Crystal  Symmetry  Functional  Result
Co3NiZnO8  #166  r2SCAN+U  calculated density 5.32 g cm⁻³; energy relative to the most stable decomposition products 153 meV per atom; DOS(EF) 0.12 per eV per atom
VTi3N4  #221  DFT-r2SCAN  volume per atom 9 Å^3/atom